| compound | system | functional | remark | result |
|---|---|---|---|---|
| H-saturated Si(100)-(2×1) dimer surface, one H per dimer atom | reaction Si-H* + AlMe3 → Si-AlMe2* + CH4 (ligand exchange on a hydrogen-ended surface), 1.18 nm² cell | ωB97M-V//r2SCAN+rVV10 | not checked against measurements | activation barrier from the adsorbed state 1.25 eV; transition-state energy relative to the separated reactants 0.71 eV; reverse barrier height with respect to the products in their adsorbed state 1.59 eV; overall reaction barrier, maximum energy rise from any state to a subsequent state, including product desorption 1.25 eV |
| α-cristobalite SiO2(101) surface with 4.9 Cl atoms per nm² | reaction SiMe3(NMe2) → SiMe3* + NMe2* (opening one of the surface's Si-O bonds; SiMe3(NMe2) = (dimethylamino)trimethylsilane), 1.63 nm² cell | ωB97M-V//r2SCAN+rVV10 | r2SCAN+rVV10 missed its lab check on barriers | E_a from the adsorbed state 2.55 eV; transition-state energy relative to the separated reactants 2.09 eV |
| a-Si3N4 with an areal density of 4.3 per nm² for NH2 and 4.3 per nm² for NH | reaction N-H* + Hf(OtBu)4 → N-Hf(OtBu)3* + tBuOH (Hf(OtBu)4 = tetrakis(tert-butoxo)hafnium) at a full inhibitor layer of acetylacetone (enol) (bound by Hacac + NH2* → C5H7O2* + NH3; 3.4 per nm²), 1.16 nm² cell | r2SCAN+rVV10 | not checked against measurements; crowded by its periodic images; from a constrained structure, not a true saddle; its edge-sharing tetrahedra may be unusually reactive; one patch of a glass that a learned potential made; other bonds change too; the slab has a lower form | E_a from the adsorbed state 7.95 eV |
| clean 2×1 Ge(001) with all top-layer sites occupied by silicon | reaction Si2H6(g) → Si2H5* + H* (dissociative adsorption) at the two atoms of one dimer (bare Si and bare Si), 2.56 nm² cell | rev-vdW-DF2//r2SCAN+rVV10 | r2SCAN+rVV10 missed its lab check on barriers | activation barrier from the adsorbed state 0.28 eV; transition-state energy relative to the separated reactants -0.26 eV; reverse activation barrier E_a(rev) 1.92 eV; energetic span of the reaction path (largest rise from any state to a later one) 0.28 eV |